Task: estimate the HSE06 result for the complex formed by interstitial C and substitutional C in diamond cubic Si (Fd-3m) (charge -1, spin 1/2, about C2v symmetry, nucleus: Si with 1 C at 1.89 Å and 3 Si at 2.35 to 2.42 Å, 1.89 Å from the atom with the most spin, mean of 2 alike).
Answer: N↑ − N↓ in the atom's Voronoi cell 0.008 electrons, s-projected spin magnetization within the atom's PAW sphere -0.004 electrons, p-orbital spin population in the atom's PAW sphere -0.012 electrons and d-projected spin magnetization within the atom's PAW sphere 0.011 electrons